compound, symmetry, system, method, result
ZrInTlSe3, P21/m, -, r2SCAN+rVV10, EFG Vzz (Zr) -1.35 ×10²¹ V/m²; EFG asymmetry parameter η at the Zr site 0.25; Zr NQCC (absolute value) 5.73 MHz; highest Zr NQR frequency 1.70 MHz
AgCoLa2N, P4/mmm, -, r2SCAN, Fermi-level DOS projected onto La 5d orbitals (per eV per La atom) 0.74; Fermi-level DOS projected onto La 4f orbitals (per eV per La atom) 0.097; Fermi-level DOS projected onto Co 3d orbitals (per eV per Co atom) 0.65; Fermi-level DOS projected onto Ag 4d orbitals (per eV per Ag atom) 0.066; Fermi-level DOS projected onto N 2p orbitals (per eV per N atom) 0.085
Y3Rb4SbS8, R-3m, -, r2SCAN+rVV10, Y–S nearest-neighbor distance 2.76 Å; Sb–S nearest-neighbor distance 2.77 Å; Rb–S nearest-neighbor distance 3.29 Å
H10B2N2, Pc, -, r2SCAN+rVV10, electron occupation of the 2p subshell per nitrogen atom 4.2; occupied N 2p band centre relative to the VBM -5.63 eV; electron occupation of the 1s subshell per hydrogen atom 0.7; occupied H 1s band centre relative to the VBM -3.30 eV; electron occupation of the 2p subshell per boron atom 2.3; occupied B 2p band centre relative to the VBM -1.63 eV
BaPtCm2O5, P4/mbm, -, r2SCAN, average atomic basin volume of barium from Bader analysis 22.7 Å3; average atomic basin volume of platinum from Bader analysis 18.4 Å3; average Bader volume of Cm 16.0 Å3; average atomic basin volume of oxygen from Bader analysis 12.2 Å3
Cu5Pd6Te, Immm, -, r2SCAN, plasma frequency 4.07 eV; root-mean-square Fermi velocity 5.33 ×10⁵ m/s; ρ0λ product 16.7 ×10⁻¹⁶ Ω m²; minimum plasma frequency 3.43 eV; max. plasma freq. 4.99 eV; resistivity × MFP along the best axis 11.9 ×10⁻¹⁶ Ω m²
Y4AsPTe2, P2/m, -, r2SCAN+rVV10, reflectance trough wavelength 700 nm; reflectivity at the bottom of the spectral dip 21 %
SrThN2, R-3m, -, r2SCAN, Th–N nearest-neighbor distance 2.50 Å; Sr–N nearest-neighbor distance 2.78 Å
Sc2K2Sb2S, I4/mmm, -, r2SCAN+rVV10, absorptive part of the interband relative permittivity at 3 eV 8.1; absorptive part of the interband relative permittivity at 5 eV 3.7
CuMnAs, Pnma, -, r2SCAN, C11 143 GPa; C12 50.1 GPa; C13 69.9 GPa; C22 157 GPa; C23 71.1 GPa; C33 174 GPa
C10H12F6FeN4O6S2, P-1, -, r2SCAN+rVV10, iron site moment 3.49 Bohr magnetons
FeRhPt, Cmcm, -, r2SCAN, volume 14.0 A^3/atom
Cs3TlNp2Se6, C2/m, -, r2SCAN+rVV10, E_form -1.47 eV per atom
SrSHBr, P63mc, -, r2SCAN+rVV10, me* 0.66 m_0
MnCu3NaS4, P-43m, -, r2SCAN, average atomic basin volume of sodium from Bader analysis 9.4 Å3; average atomic basin volume of copper from Bader analysis 14.5 Å3; average atomic basin volume of manganese from Bader analysis 10.2 Å3; average atomic basin volume of sulfur from Bader analysis 27.5 Å3
ScMn2Tl3Se6, C2/m, -, r2SCAN, average net Bader charge per Tl atom 0.55 e; average net Bader charge per Mn atom 1.20 e; average net Bader charge per Sc atom 1.80 e; average net Bader charge per Se atom -0.98 e
HfCrAgS4, P2/m, -, r2SCAN, electron occupation of the 4d subshell per silver atom 9.8; occupied Ag 4d band centre relative to the VBM -3.27 eV; electron occupation of the 3d subshell per chromium atom 4.7; occupied Cr 3d band centre relative to the VBM -2.33 eV; electron occupation of the 5d subshell per hafnium atom 2.6; electron occupation of the 3p subshell per sulfur atom 4.7
RbHgICl2, Pmmn, -, r2SCAN with spin–orbit coupling, r2SCAN gap with SOC 2.48 eV
Sn2Nb, Fddd, -, r2SCAN, absorptive part of the interband relative permittivity at 3 eV 19; absorptive part of the interband relative permittivity at 5 eV 15
CaKSbS4, P21/m, Sb-121 Moessbauer spectrometry, r2SCAN+rVV10, isomer shift (IS) at the Sb site relative to InSb 3.02 mm/s; quadrupolar coupling constant at the Sb nucleus 1.13 mm/s; EFG Vzz (Sb) -2.58 ×10²¹ V/m²; EFG asymmetry parameter η at the Sb site 0.69
Pt4Pd2Nb, C2/m, -, r2SCAN, lightness (L*) 84; redness (a*) 0.00; CIE b* -1; colour coordinate C* (CIELAB) 1
Pd2Cu8Zn, P-1, -, r2SCAN, EFG Vzz (Pd) -1.70 ×10²¹ V/m²; EFG asymmetry parameter η at the Pd site 0.22; Pd NQCC (absolute value) 27.1 MHz; highest Pd NQR frequency 8.04 MHz; EFG Vzz (Zn) -2.34 ×10²¹ V/m²; EFG asymmetry parameter η at the Zn site 0.51
C12H12Br2CuN2, C2/c, -, HSE06, theoretical band-gap energy 2.91 eV
Sn6In2Ba, Immm, -, r2SCAN, In NQCC (absolute value) 56.6 MHz; highest In NQR frequency 9.14 MHz